crystal	space group	case	functional	remark	result
2H-WSe2	-	Ta-for-W substitution, in the growth that favours it most, with chemical potentials relative to the elements of -2.34 eV for Ta and -1.37 eV for W	r2SCAN+rVV10 with HSE06 band edges	not checked against measurements	formation energy with Fermi level at valence band top (charge -1) 0.36 eV; formation energy with Fermi level in mid gap -0.39 eV
gas-phase dissociative electron attachment e⁻ + GaMeF2 → GaMeF + F⁻	-	-	CCSD(T)//ωB97X-D3(BJ)	not checked against measurements	thermochemical threshold energy at 0 K 2.24 eV
amorphous InGaZnO4	-	O atom (neighbours Zn at 1.98 Å (which has 5 O), Zn at 2.09 Å (4 O), In at 2.14 Å (4 O), In at 2.36 Å (3 O); 3.03 Å from the defect) at an O vacancy holding one H (charge -1; as H on metal; the missing O was bonded to 2 In, 1 Ga and 1 Zn; nearest metals Zn at 1.6 Å, Ga at 2.2 Å, In at 2.4 Å, Ga at 3.1 Å and In at 3.3 Å)	r2SCAN ΔSCF	not checked against measurements; a learned potential made the glass; metals trap two of the electrons, and in HSE06 such forms are almost never as stable as charge +1; without the cell's charged background, about 0.2 eV higher per unit of positive charge	core-level O 1s binding-energy shift (relative to its element's mean in the defect-free film) -0.24 eV
amorphous In-Ga-Zn oxide (In:Ga:Zn = 1:1:2)	-	O atom (bonded to 2 Ga and 1 Zn; 3.99 Å from the defect) at interstitial H (charge -1; as a hydroxyl; nearest metals Ga at 2.3 Å, Zn at 2.4 Å, Zn at 2.5 Å, Zn at 2.5 Å and In at 3.1 Å)	DFT-r2SCAN	not checked against measurements; a learned potential made the glass; it may ionize in a larger cell; metals trap two of the electrons, and in HSE06 such forms are almost never as stable as charge +1; without the cell's charged background, about 0.2 eV higher per unit of positive charge; with the core hole its sign may differ	initial-state O 1s binding-energy shift (relative to its element's mean in the defect-free film) -0.12 eV; initial-state O 1s binding-energy shift (relative to the same atom without the defect) 0.12 eV
rearranged form of amorphous Si3N4 with NH2 and NH	-	one impact of a neutral 35 eV Ar atom, incident along the normal, aimed at a point 0.1 Å from the middle of the widest gap between the top atoms, on a line that passes 1.87 Å from H 2.1 Å below the top and 0.54 Å from N 3.1 Å below the top, slab at 0 K, at the moment of the greatest force on the projectile	RPBE on r2SCAN geometries	not checked against measurements; one trajectory, not a mean; a learned potential made the glass	potential energy (relative to the slab at rest and the projectile far away) 12.71 eV
dissociative electron ionisation of an isolated SOF3 molecule into SF3⁺, atomic oxygen and 2 outgoing electrons	-	-	ωB97M-V//ωB97X-D3(BJ)	not checked against measurements	thermochemical threshold energy at 0 K 12.23 eV
near-interface N vacancy in SiO2/Si3N4	-	1.8 Å into the amorphous Si3N4 from interface 1, at a site bonded to 3 Si	DFT-HSE06	one site in one model; the defect moves or rebonds away from this site; this method missed its lab check	isotropic Si-29 hyperfine coupling of the atom with the most spin (charge state 0) -263.2 MHz
gas-phase reaction AuMe(PH3) → AuMe + PH3	-	-	PBE0-D3(BJ)	-	Au-P distance to the leaving ligand in the reactant 2.275 Å; total Wiberg-Mayer bond order to the leaving ligand 0.48; relaxed force constant of the bond that breaks 166 N/m; Bader charge on the leaving ligand in the reactant 0.28 e; electronic dissociation energy to unrelaxed fragments 159 kJ/mol
o-HfO2 (Pca2₁, polar)	-	(001) film at -3% biaxial strain, single domain, axis 1 the long one and 3 along the polarization as counted from fluorite	DFT (LDA)	not checked against measurements	piezoelectric constant d33,f of a clamped film (along its normal) -1.35 pm/V
dissociative electron attachment to gas-phase ReOBr yielding ReBr⁻ + O	-	-	PBE0-D3(BJ)//ωB97X-D3(BJ)	not checked against measurements; includes a large, rough spin-orbit shift	thermochemical threshold energy at 0 K 4.86 eV
product complex of the gas-phase ligand exchange Nb((CH3)3CN)(N(CH3)2)3 + Al(CH3)3 → Nb((CH3)3CN)(N(CH3)2)2(CH3) + Al(N(CH3)2)(CH3)2	-	singlet	ωB97M-V//ωB97X-D3(BJ)	not checked against measurements	enthalpy at 298 K relative to the separated reactants -163.7 kJ/mol
gaseous InMe(NMe2)	-	name: (dimethylamido)(methyl)indium	ωB97M-V//ωB97X-D3(BJ)	-	change in the cation's energy on relaxing from the neutral's geometry -1.21 eV; change in the anion's energy on relaxing from the neutral's geometry -0.39 eV
gas-phase proton-transfer reaction RhH(CO)4 + HI → RhI(CO)4 + H2	-	-	ωB97X-D3(BJ)	-	Rh-H distance (reacting bond in the first reactant) 1.58 Å; Rh-H Mayer bond order (reacting bond in the first reactant) 0.78; Hirshfeld charge on the Rh in the first reactant 0.16 e; H-I distance (reacting bond in the second reactant) 1.61 Å; H-I Mayer bond order (reacting bond in the second reactant) 0.99
TaN	P-62m, no. 189	Cl interstitial, most stable site, Cl taken from Cl2 gas	r2SCAN+rVV10 on rescaled r2SCAN geometries	not checked against measurements; the small cell strains the interstitial, raising its energy	solution energy (without zero-point energy) 6.48 eV; solution energy (with zero-point energy from r2SCAN) 6.54 eV
otherwise H-covered GaN(0001)	-	reaction CH3* + H* → CH4(g) (recombinative desorption) at two neighbouring top atoms (In-CH3 and Ga-H), H on three top atoms in four, 1.05 nm² cell	ωB97M-V//r2SCAN+rVV10	r2SCAN+rVV10 missed its lab check on barriers	activation barrier 2.94 eV; reverse barrier (from the adsorbed products) 1.90 eV
LiRuIn2	Fm-3m	(001) top surface, current in that plane and perpendicular to [110], single crystal with fully diffuse surfaces	r2SCAN + a Boltzmann size-effect model	not checked against measurements; its bulk resistivity comes from a calculation that missed its lab check	thin-film resistivity at 295 K (5 nm thick) 22.2 μΩ cm; thin-film resistivity at 295 K (10 nm thick) 16.9 μΩ cm; thin-film resistivity at 295 K (20 nm thick) 14.0 μΩ cm
Ga2O3 in the amorphous state	-	O vacancy (charge +1; the missing O was bonded to 3 Ga; nearest metals Ga at 1.9 Å, Ga at 2.3 Å, Ga at 2.5 Å, Ga at 2.7 Å and Ga at 2.9 Å)	HSE06 on r2SCAN geometries	not checked against measurements; a learned potential made the glass; the structure isn't a minimum in HSE06; this form is never the stable one in HSE06	standard deviation of the whole ESR pattern from In, Ga and H hyperfine splittings 116.6 mT; standard deviation of the whole ESR pattern from In, Ga and H hyperfine splittings (without the nucleus that adds most) 5.8 mT; participation ratio of the spin (as a share of a cell of about 180 atoms) 0.023
B substituting for Si at the coincidence interface of B20 CoSi(001) with Ta-terminated WC-type TaN(0001)	-	one solute atom per 1.54 nm², matched at 8:21 surface cells, rotated by 0°, TaN strained by -0.5% and -1.5%	DFT-r2SCAN	this method missed its lab check; an idealized interface, with no sites tried inside the TaN; the host has moments that may be an artifact; the interface was relaxed in a higher electronic state; the conductor would break within itself first	Rice-Wang change in the work of separation per solute atom (negative if embrittling) (solute on the TaN fracture surface) 2.12 eV; change in the work of separation per area (solute on the TaN fracture surface) 0.22 J/m²
amorphous TiO2 surface with an OH density of 4.1 nm⁻²	-	reaction [C6H6N]* + MoCl5 → Cl* + [C6H6N]MoCl4 at a full inhibitor layer of aniline (bound by aniline + OH* → C6H6N* + H2O; 2.7 per nm²), 1.46 nm² cell, gas at 10 Pa	transition-state theory on HSE06-D3(BJ)//r2SCAN+rVV10	not checked against measurements; from a constrained structure, not a true saddle; in the adsorbed product the ligand only bridges to the surface; one patch of a glass that a learned potential made; the products lie above the transition state; with estimated vibrations	log10 of the reverse rate constant in s⁻¹ (400 °C) 11.6
Cl adsorbed on clean Cu(100), coverage 15.8 nm⁻²	-	removal of one surface atom as CuCl(g), 1.01 nm² cell	r2SCAN+rVV10	not checked against measurements; a rebuilt layer, which a real surface needn't reach; an upper bound	removal energy (at the easiest site found, with any ligands taken from the surface) 2.71 eV
D022 Al3Hf(112) with one adsorbed Cl atom per cell	-	116 Å² surface cell	DFT-r2SCAN	-	mean Hf-Cl bond length between added atoms and the substrate 2.35 Å
adsorbate-free Si(100) with tilted dimers in a p(2×2) arrangement	-	band of the skeletal bend at N bonded to two C and Hf (mixed with the motion of the slab's own bonds; skeletal bend at Hf bonded to three N and two Si; 2 modes per cell) at the reacting site after the step Hf(NEtMe)4 → Hf(NEtMe)3* + NEtMe*, 1.2 nm² cell	rev-vdW-DF2	not checked against measurements; the product may have lower forms	infrared intensity (per cell, field normal to the surface) 2.8 km/mol
TiAl	P4/mmm	coherent twin boundary on (111), under 3% compressive strain along the plane's normal, counting the work against that constant stress	LDA on r2SCAN geometries	not checked against measurements	fault energy 53.3 mJ/m²
interstitial nitrogen within the layer of free-standing single-layer 1T-SnSe2	-	-	DFT-HSE06	the same atoms are lower as another defect; not checked against measurements	binding energy of the free neutral atom to the sheet (positive if bound) 2.28 eV
Al adatom on the Al/Ru-terminated (110) surface of Os2Al3-type Ru2Al3	-	ideal cut	r2SCAN + transition-state theory with r2SCAN vibrations	this method missed its lab check on pure metals' adatoms; this ideal face wouldn't be stable in equilibrium; uses lower magnetic states in which it wasn't relaxed	log10 of the defect's own diffusion coefficient in cm²/s at 300 °C (along [-110]) -11.5
amorphous SiO2 surface with an OH density of 4.1 nm⁻²	-	reaction O-H* + Ru(EtCp)2 → O-Ru(EtCp)* + EtCpH (Ru(EtCp)2 = bis(ethylcyclopentadienyl)ruthenium) at a full inhibitor layer of butyl(dimethylamino)dimethylsilane (bound by SiMe2(nBu)(NMe2) + H* → SiC6H15* + C2H7N; 2.1 per nm²), less one molecule per cell,, 1.45 nm² cell	HSE06-D3(BJ)//r2SCAN+rVV10	not checked against measurements; one patch of a glass that a learned potential made; the slab has a lower form	reaction energy (from the separated reactants to the adsorbed products) 0.68 eV
Ru	P63/mmc, no. 194	suspended (11-20)-oriented film, 0.68 nm in thickness,, 5 atomic layers, 300 K, current along [1-100]	RPBE on rescaled r2SCAN geometries	not checked against measurements; functionals differ widely on its moments	ballistic conductance per width (Fermi level shifted by -0.2 eV) 7.40 G₀/nm; ballistic conductance per width (Fermi level shifted by -0.1 eV) 7.78 G₀/nm; ballistic conductance per width (Fermi level shifted by +0.1 eV) 6.82 G₀/nm; ballistic conductance per width (Fermi level shifted by +0.2 eV) 7.57 G₀/nm
gas-phase ligand-exchange reaction InCl3 + Si2H6 → InHCl2 + SiH3SiH2Cl	-	-	PBE0-D3(BJ)//ωB97X-D3(BJ)	not checked against measurements	reaction enthalpy at 298 K 1.8 kJ/mol
(100) surface of β-ZrF4 with one ZrF4 unit added	-	reaction Zr* + 4 F* + 2 PMe3(g) → ZrF4(PMe3)2(g) at the added Zr atom (originally bonded to 6 F), 1.54 nm² cell	r2SCAN+rVV10	not checked against measurements	overall reaction energy per atom removed 0.38 eV
amorphous phase of In-Ga-Zn-O with 2:1:2 cation stoichiometry	-	O atom (neighbours Zn at 1.97 Å (which has 4 O), Zn at 2.04 Å (5 O), In at 2.11 Å (5 O), In at 2.18 Å (6 O)), defect-free, quenched sample 4, 1 eV broadening, energy scale calibrated to ZnO's measured peak	LAK with a full core hole on r2SCAN geometries	not checked against measurements; a learned potential made the glass	peak cross-section of the O K-edge absorption (1st of 3 peaks) 1.20 Mb; peak cross-section of the O K-edge absorption (2nd of 3 peaks) 0.83 Mb; peak cross-section of the O K-edge absorption (3rd of 3 peaks) 0.49 Mb
rearranged NiCl2(C2H4)⁺ → NiCl(C2H4) + Cl⁺ (gas phase)	-	-	ωB97M-V//ωB97X-D3(BJ)	not checked against measurements	dissociation energy at 0 K 6.27 eV
gas-phase dissociation ZnEt(vinyl)⁻ → ZnEt⁻ + C2H3	-	-	ωB97M-V//ωB97X-D3(BJ)	not checked against measurements; the ion is at best metastable	dissociation energy at 0 K 2.22 eV